Computed values

Within transition-state theory on optB88-vdW//r²SCAN+rVV10, the reaction N-H* + Ru(dmpd)2 → N-Ru(dmpd)* + Hdmpd (Ru(dmpd)2 = bis(2,4-dimethylpentadienyl)ruthenium) on amorphous Si3N4 with 4.3 NH2 and 4.3 NH per nm² (1.16 nm² cell, gas at 10 Pa) (remark: r2SCAN+rVV10 missed its lab check on sticking probabilities; an upper limit; its edge-sharing tetrahedra may be unusually reactive; one patch of a glass that a learned potential made; the slab has a lower form) is found to have a log10 of the site-normalised net rate (s⁻¹) at 150 °C, parallel reactions not considered of -2.6, a log10 of the site-normalised net rate (s⁻¹) at 250 °C, parallel reactions not considered of -2.5 and a log10 of the site-normalised net rate (s⁻¹) at 350 °C, parallel reactions not considered of -2.4. The reaction MoO2Cl2 → MoO2Cl* + Cl* on aminated monoclinic HfO$_2$(001) surface with 3.8 NH$_2$ and 3.8 OH groups per nm² (all in bridging sites) (1.06 nm² cell, gas at 10 Pa) was studied in transition-state theory on optB88-vdW//r²SCAN+rVV10 (remark: r2SCAN+rVV10 missed its lab check on sticking probabilities; a lower path may exist; the product can fall back, so it assumes a further step that takes 1 s; the slab has a lower form), where its log10 of the site-normalised net rate (s⁻¹) at 150 °C, parallel reactions not considered equals -5.9, its log10 of the site-normalised net rate (s⁻¹) at 250 °C, parallel reactions not considered equals -4.8, its log10 of the site-normalised net rate (s⁻¹) at 350 °C, parallel reactions not considered equals -5.1 and its log10 of the site-normalised net rate (s⁻¹) at 450 °C, parallel reactions not considered equals -6.3. The reaction MoCl5 → MoCl4* + Cl* at a full inhibitor layer of aniline (bound by aniline → C6H6N* + ½ H2; 3.9 per nm²) on bare Cu(100) (1.01 nm² cell, gas at 10 Pa) was studied in transition-state theory on optB88-vdW//r²SCAN+rVV10 (remark: not checked against measurements; from a constrained structure, not a true saddle; the adsorbed precursor is ionized, so this holds only at about one per cell; the inhibitors move aside, over an unknown barrier; the product can fall back, so it assumes a further step that takes 1 s; the top may be a constrained point on the way into the layer; with estimated vibrations), where its log10 of the site-normalised net rate (s⁻¹) at 250 °C, parallel reactions not considered equals -4.2, its log10 of the site-normalised net rate (s⁻¹) at 400 °C, parallel reactions not considered equals -3.4 and its log10 of the site-normalised net rate (s⁻¹) at 550 °C, parallel reactions not considered equals -4.5. The reaction Cl* + PH2(tBu) → PH(tBu)* + HCl (PH2(tBu) = (tert-butyl)phosphine) on Cl-terminated Si$_{0.5}$Ge$_{0.5}$(100)-(2×1) (one Cl per dimer atom) (1.22 nm² cell, gas at 10 Pa) was studied in transition-state theory on optB88-vdW//r²SCAN+rVV10 (remark: r2SCAN+rVV10 missed its lab check on sticking probabilities; a lower, reacted state exists; one random arrangement of the alloy), where its log10 of the site-normalised net rate (s⁻¹) at 150 °C, parallel reactions not considered equals -4.7, its log10 of the site-normalised net rate (s⁻¹) at 250 °C, parallel reactions not considered equals -3.8, its log10 of the site-normalised net rate (s⁻¹) at 350 °C, parallel reactions not considered equals -3.2 and its log10 of the site-normalised net rate (s⁻¹) at 450 °C, parallel reactions not considered equals -2.7. The reaction MoO2Cl2 → MoO2Cl2* (between the inhibitors) at a full inhibitor layer of ethanol (bound by EtOH → C2H5O* + ½ H2; 6.7 per nm²), less one molecule per cell, on bare W(110) (1.48 nm² cell, gas at 10 Pa) was studied in transition-state theory on r²SCAN+rVV10 (remark: not checked against measurements; from a constrained structure, not a true saddle; other bonds change too; the adsorbed precursor is ionized, so this holds only at about one per cell; the inhibitors move aside, over an unknown barrier; the reference layer relaxed to a lower form; the top may be a constrained point on the way into the layer; with estimated vibrations), where its log10 of the site-normalised net rate (s⁻¹) at 250 °C, parallel reactions not considered equals 3.9, its log10 of the site-normalised net rate (s⁻¹) at 400 °C, parallel reactions not considered equals 3.1 and its log10 of the site-normalised net rate (s⁻¹) at 550 °C, parallel reactions not considered equals 2.5. The reaction O-H* + Ru(EtCp)2 → O-Ru(EtCp)* + EtCpH (Ru(EtCp)2 = bis(ethylcyclopentadienyl)ruthenium) at a full inhibitor layer of dichlorodimethylsilane (bound by SiMe2Cl2 + H* → SiC2H6Cl* + HCl; 2.8 per nm²) on a-SiO$_2$ with a surface OH coverage of 4.1 per nm² (1.45 nm² cell, gas at 10 Pa) was studied in transition-state theory on optB88-vdW//r²SCAN+rVV10 (remark: not checked against measurements; one patch of a glass that a learned potential made; the slab has a lower form; with estimated vibrations), where its log10 of the site-normalised net rate (s⁻¹) at 150 °C, parallel reactions not considered equals -19.8. Within transition-state theory on rev-vdW-DF2//r²SCAN+rVV10, the reaction Hf(NMe2)4 → Hf(NMe2)3* + NMe2* (Hf(NMe2)4 = tetrakis(dimethylamido)hafnium) at a full inhibitor layer of pentanenitrile (bound by BuCN → C5H8N* + ½ H2; 2.5 per nm²) on bare Ru(0001) slab (1.57 nm² cell, gas at 10 Pa) (remark: not checked against measurements; an unconfirmed saddle; the inhibitors move aside, over an unknown barrier; the product can fall back, so it assumes a further step that takes 1 s; with estimated vibrations) is found to have a log10 of the site-normalised net rate (s⁻¹) at 150 °C, parallel reactions not considered of -25.5, a log10 of the site-normalised net rate (s⁻¹) at 250 °C, parallel reactions not considered of -24.5 and a log10 of the site-normalised net rate (s⁻¹) at 350 °C, parallel reactions not considered of -23.7. The reaction O-[C4H12NSi]* + Hf(NMe2)4 → O-Hf(NMe2)3* + [C4H12NSi]NMe2 (Hf(NMe2)4 = tetrakis(dimethylamido)hafnium) at a full inhibitor layer of bis(dimethylamino)dimethylsilane (bound by SiMe2(NMe2)2 + H* → SiC4H12N* + C2H7N; 1.9 per nm²) on disordered RuO$_2$ adlayer on Ru(0001) with surface OH coverage of 3.8 per nm² (model of native RuOx on Ru) (1.57 nm² cell, gas at 10 Pa) was studied in transition-state theory on optB88-vdW//r²SCAN+rVV10 (remark: not checked against measurements; from a constrained structure, not a true saddle; its electronic state is in doubt; one patch of a glass that a learned potential made; with estimated vibrations), where its log10 of the site-normalised net rate (s⁻¹) at 150 °C, parallel reactions not considered equals -8.8, its log10 of the site-normalised net rate (s⁻¹) at 250 °C, parallel reactions not considered equals -8.1 and its log10 of the site-normalised net rate (s⁻¹) at 350 °C, parallel reactions not considered equals -7.6. Within transition-state theory on HSE06-D3(BJ)//r²SCAN+rVV10, the reaction O-H* + InCp → O-In* + CpH (InCp = (cyclopentadienyl)indium) at a full inhibitor layer of aniline (bound by aniline + OH* → C6H6N* + H2O; 4.5 per nm²) on a-Al$_2$O$_3$ with a surface OH coverage of 7.2 per nm² (1.11 nm² cell, gas at 10 Pa) (remark: not checked against measurements; one patch of a glass that a learned potential made; the slab has a lower form; with estimated vibrations) is found to have a log10 of the site-normalised net rate (s⁻¹) at 150 °C, parallel reactions not considered of -19.1, a log10 of the site-normalised net rate (s⁻¹) at 250 °C, parallel reactions not considered of -15.4 and a log10 of the site-normalised net rate (s⁻¹) at 350 °C, parallel reactions not considered of -12.9. Within transition-state theory on r²SCAN+rVV10, the reaction Si(nPr)Cl3 → SiC3H7Cl2* + Cl* (Si(nPr)Cl3 = trichloro(propyl)silane) on bare TiN(100) (1.16 nm² cell, gas at 10 Pa) (remark: this method missed its lab check on sticking probabilities; its electronic state is in doubt) is found to have a log10 of the site-normalised net rate (s⁻¹) at 150 °C, parallel reactions not considered of -2.0, a log10 of the site-normalised net rate (s⁻¹) at 250 °C, parallel reactions not considered of 1.0, a log10 of the site-normalised net rate (s⁻¹) at 350 °C, parallel reactions not considered of 2.9 and a log10 of the site-normalised net rate (s⁻¹) at 450 °C, parallel reactions not considered of 2.7. The reaction AlCl3 → AlCl2* + Cl* at a full inhibitor layer of (dimethylamino)trimethylsilane (bound by SiMe3(NMe2) → SiC5H14N* + ½ H2; 2.0 per nm²) on bare Mo(110) slab (1.54 nm² cell, gas at 10 Pa) was studied in transition-state theory on r²SCAN+rVV10 (remark: not checked against measurements; a higher saddle may lie on the way; other bonds change too; the inhibitors move aside, over an unknown barrier; with estimated vibrations), where its log10 of the site-normalised net rate (s⁻¹) at 150 °C, parallel reactions not considered equals 4.3, its log10 of the site-normalised net rate (s⁻¹) at 250 °C, parallel reactions not considered equals 4.3 and its log10 of the site-normalised net rate (s⁻¹) at 350 °C, parallel reactions not considered equals 4.3. The reaction [C4H10O3P]* + Ru(tmm)(CO)3 → [C4H10O3P]Ru(tmm)(CO)2* + CO (Ru(tmm)(CO)3 = tricarbonyl(trimethylenemethane)ruthenium) at a full inhibitor layer of butylphosphonic acid (bound by BuPO3H2 + OH* → PC4H10O3* + H2O; 3.4 per nm²), less one molecule per cell, on a-MoO$_3$ surface (4.1 OH nm⁻²) representing the native oxide of molybdenum (1.46 nm² cell, gas at 10 Pa) was studied in transition-state theory on r²SCAN+rVV10 (remark: not checked against measurements; a structure isn't fully relaxed; from a constrained structure, not a true saddle; its electronic state is in doubt; may be too low, as electrons probably enter the slab's coarsely sampled conduction band; one patch of a glass that a learned potential made; the reference layer relaxed to a lower form; with estimated vibrations), where its log10 of the site-normalised net rate (s⁻¹) at 150 °C, parallel reactions not considered equals -15.5, its log10 of the site-normalised net rate (s⁻¹) at 250 °C, parallel reactions not considered equals -12.6 and its log10 of the site-normalised net rate (s⁻¹) at 350 °C, parallel reactions not considered equals -10.7. The reaction Si-H* + Ge2H6 → Si-GeH3* + GeH4 on Si(110), with one H on each top Si atom (1.25 nm² cell, gas at 10 Pa) was studied in transition-state theory on r²SCAN+rVV10 (remark: this method missed its lab check on sticking probabilities; a lower path may exist; an upper limit; with estimated vibrations), where its log10 of the site-normalised net rate (s⁻¹) at 150 °C, parallel reactions not considered equals -25.9, its log10 of the site-normalised net rate (s⁻¹) at 250 °C, parallel reactions not considered equals -20.8, its log10 of the site-normalised net rate (s⁻¹) at 350 °C, parallel reactions not considered equals -17.3 and its log10 of the site-normalised net rate (s⁻¹) at 450 °C, parallel reactions not considered equals -14.8. The reaction Mo(NtBu)2(NMe2)2 → Mo(NtBu)2(NMe2)* + NMe2* (Mo(NtBu)2(NMe2)2 = bis(tert-butylimido)bis(dimethylamido)molybdenum) on bare Co(0001) slab (1.47 nm² cell, gas at 10 Pa) was studied in transition-state theory on optB88-vdW//r²SCAN+rVV10 (remark: r2SCAN+rVV10 missed its lab check on sticking probabilities; crowded by its periodic images; from a constrained structure, not a true saddle; with estimated vibrations), where its log10 of the site-normalised net rate (s⁻¹) at 150 °C, parallel reactions not considered equals 4.2, its log10 of the site-normalised net rate (s⁻¹) at 250 °C, parallel reactions not considered equals 4.1, its log10 of the site-normalised net rate (s⁻¹) at 350 °C, parallel reactions not considered equals 4.1 and its log10 of the site-normalised net rate (s⁻¹) at 450 °C, parallel reactions not considered equals 3.6.